DFT results

BEEF-vdW gives the Mn-Ni-Sn compound MnNi₁₄Sn (P4/mmm) (remark: doubtful: it includes the strain energy of another functional's geometry) an E_form of -0.03 eV per atom.
HSE06+D3(BJ) gives C3H5NTe2 (P-1) (on the lattice of C3H5NSe2) a lowest zone-center optical phonon frequency (negative if imaginary) of 46.00 cm^-1.
GGA-PBEsol predicts that the Mn-Au-Ag compound MnAu₂Ag₆ (P1̄) has a lattice constant a of 3.997 Å, a unit-cell edge length b of 6.346 Å, a lattice constant c of 6.484 Å, a volumetric mass density of 12.28 g/cm3 and an average nearest-neighbor distance ⟨dNN⟩ of 2.809 Å.
SevenNet-l3i5 (machine-learned potential) gives Pd4In3Sn2Sb (P3m1) a C44 of 18.08 GPa, a Poisson's ratio (Voigt–Reuss–Hill average) of 0.420, a longitudinal wave velocity of the polycrystalline aggregate of 3.403 km s⁻¹, an isotropic aggregate VS of 1.261 km s⁻¹ and a θD from elastic constants of 152.0 K.
GGA-PBEsol predicts that TiTa2Cu (P4mm) has a N(E) within ~0.2 eV of EF of 0.951 states/eV per atom and a Fermi velocity averaged over the Fermi surface of 3.632 10⁵ m/s.
r2SCAN+D3(BJ)-ATM predicts that the hafnium zirconium oxide Hf₃ZrO₈ (Amm2) (+3% (001) biaxial strain) has a computed direct band gap of 4.460 eV.
r²SCAN gives the titanium gallium carbide Ti₂GaC (R3m) (under uniaxial strain of -1% in the [11̄00] direction) a N(E) within ~0.2 eV of EF of 0.294 states/eV per atom, a Fermi velocity averaged over the Fermi surface of 4.726 10⁵ m/s, an E(ε) − E(0) of 1.297 meV/atom and a σ_uniaxial (tensile > 0) of -3.042 GPa.
r²SCAN predicts that the titanium niobium germanide Ti₂NbGe₂ (P4/mbm) has a lattice constant a of 6.827 Å, a lattice constant c of 3.465 Å, a volumetric mass density of 6.867 g/cm3 and an average nearest-neighbor distance ⟨dNN⟩ of 2.579 Å.